K₂AgNbS₄ in Fddd, no. 70
functional: r²SCAN+rVV10
field gradient Vzz (K): 0.76 ×10²¹ V/m²
field gradient's asymmetry (K): 0.60
quadrupole coupling size (K): 1.10 MHz
highest NQR line (K): 0.584 MHz
field gradient Vzz (Ag): -5.04 ×10²¹ V/m²
field gradient's asymmetry (Ag): 0.20

Ca₃CuAl₃Sn₂ in P6̄2m, no. 189
functional: DFT-r2SCAN
field gradient Vzz (Sn): -23.1 ×10²¹ V/m²
field gradient's asymmetry (Sn): 0.00

BaSeCl in Immm, no. 71
functional: r²SCAN+rVV10
field gradient Vzz (Ba): 2.03 ×10²¹ V/m²
field gradient's asymmetry (Ba): 0.57
quadrupole coupling size (Ba): 11.6 MHz
highest NQR line (Ba): 6.09 MHz
field gradient Vzz (Se): 59.7 ×10²¹ V/m²
field gradient's asymmetry (Se): 0.03

MgNiAs₂O₇ in P2₁/c, no. 14
functional: r²SCAN+U
field gradient Vzz (Mg): -0.80 ×10²¹ V/m²
field gradient's asymmetry (Mg): 0.90
quadrupole coupling size (Mg): 3.84 MHz
highest NQR line (Mg): 1.03 MHz
field gradient Vzz (Ni): 6.86 ×10²¹ V/m²
field gradient's asymmetry (Ni): 0.35

La₂Ni₁₅Cu₂ in R3̄m, no. 166
functional: DFT-r2SCAN
field gradient Vzz (La): 7.02 ×10²¹ V/m²
field gradient's asymmetry (La): 0.00
quadrupole coupling size (La): 35.0 MHz
highest NQR line (La): 7.50 MHz
field gradient Vzz (Cu): 3.05 ×10²¹ V/m²
field gradient's asymmetry (Cu): 0.00

La₂Pt₃GaSn₄ in P4̄m2, no. 115
functional: DFT-r2SCAN
field gradient Vzz (La): -4.51 ×10²¹ V/m²
field gradient's asymmetry (La): 0.87
quadrupole coupling size (La): 22.5 MHz
highest NQR line (La): 4.43 MHz
field gradient Vzz (Ga): -8.66 ×10²¹ V/m²
field gradient's asymmetry (Ga): 0.00

Pd₃SnTe in Pmmn, no. 59
functional: r²SCAN+rVV10
field gradient Vzz (Sn): -6.96 ×10²¹ V/m²
field gradient's asymmetry (Sn): 0.32
field gradient Vzz (Te): -17.6 ×10²¹ V/m²
field gradient's asymmetry (Te): 0.35

CsAt₂F in P4/mmm, no. 123
functional: r²SCAN+rVV10
field gradient Vzz (Cs): 4.73 ×10²¹ V/m²
field gradient's asymmetry (Cs): 0.00
quadrupole coupling size (Cs): 0.392 MHz
highest NQR line (Cs): 0.084 MHz
field gradient Vzz (At): 277 ×10²¹ V/m²
field gradient's asymmetry (At): 0.00